Computed values

## GeSi3O8 (space group P321)
PBE results
remark: doubtful: it includes the strain energy of another functional's geometry
energy relative to the P3 order: 0.083 meV/atom